Within LC-ωPBE-D3(BJ)/SMD//B3LYP-D4, the aqueous cleavage of the Si-N bond of SiH(OH)2-NHSiH3 (a cluster model of silicon nitride) by H2F3⁻ (3 further explicit waters, etchant at 1 mol/L, associative path) (remark: this method missed its lab check; ωB97M-V's Si-N barriers are far below those from measured etch rates) is found to have a Gibbs free energy barrier at 25 °C (largest rise from the reactants or any preceding minimum) of 50.4 kJ/mol and a decadic logarithm of the Eyring–Polanyi rate per bond in s⁻¹ at 25 °C with etchant at 1 mol dm⁻³ of 4.0.